Computed values

| crystal | functional | result |
|---|---|---|
| a (10-11) grain boundary in Ru with S for its tight atom | r2SCAN (VASP, on a learned potential's structure, coarse mesh) | ΔE_seg per defect -1.19 eV |
| (20-23) grain boundary in Ru with C in hole 1 and C in hole 3 and S for its roomy atom and its tight atom taken out | PET-MAD (a learned potential) | ΔE_seg per defect -0.893 eV; grain boundary formation energy 0.824 J m⁻²; grain boundary excess volume 1.09 Å |
| Σ3(111) grain boundary in Mo with B at interstitial site 1 | PET-MAD (a learned potential) | ΔE_seg per defect -2.06 eV; grain boundary formation energy -0.119 J m⁻²; grain boundary excess volume 0.534 Å |
| a Σ3(112) grain boundary in W with B for its roomy atom, in a 4-fold cell | PET-MAD (a learned potential) | ΔE_seg per defect -0.0267 eV; grain boundary excess volume 0.298 Å |
| Σ11(113) grain boundary in copper with oxygen occupying interstitial position 1 | r2SCAN (our DFT code, on a learned potential's structure, mesh ang: 32) | ΔE_seg per defect -0.594 eV; grain boundary formation energy -0.538 J m⁻² |
| Mo Σ3(111) CSL boundary with C solute in interstitial void no. 3 (2-fold simulation cell) | PET-MAD (a learned potential) | ΔE_seg per defect -0.588 eV; grain boundary formation energy 1.52 J m⁻²; grain boundary excess volume 0.375 Å |
| a Σ5(210) grain boundary in Rh with Cl for its roomy atom | PET-MAD (a learned potential) | ΔE_seg per defect -1.61 eV; grain boundary formation energy -0.223 J m⁻²; grain boundary excess volume 1.67 Å |
| Σ11(113) grain boundary in Cu with substitutional Si at the loose site in a 2-fold supercell | PET-MAD (a learned potential) | ΔE_seg per defect -0.0137 eV; grain boundary formation energy 0.337 J m⁻²; grain boundary excess volume 0.704 Å |
| Σ17(410) grain boundary in W with F in hole 2 and S in hole 3 and O for its roomy atom | DFT-r2SCAN | ΔE_seg per defect -3.24 eV; grain boundary formation energy -1.00 J m⁻²; grain boundary excess volume 1.38 Å; specific resistance γR 2.167 fΩ m² |
| Ir Σ11(113) GB + 2 H_i (sites 1, 2) + F_Ir (loose site) + Si_Ir (tight site) in a ×2 cell | PET-MAD (a learned potential) | ΔE_seg per defect -0.611 eV; grain boundary formation energy -1.14 J m⁻²; grain boundary excess volume 1.48 Å |
| Σ5(210) grain boundary in Rh with S at interstitial site 1 and Si at interstitial site 2 | PET-MAD (a learned potential) | ΔE_seg per defect -1.36 eV; grain boundary formation energy -1.32 J m⁻²; grain boundary excess volume 2.08 Å |
| S-doped W Σ13(510) GB (interstitial position 1, 2-fold cell) | DFT-r2SCAN | ΔE_seg per defect -3.78 eV; grain boundary excess volume 0.423 Å; specific resistance γR 1.070 fΩ m² |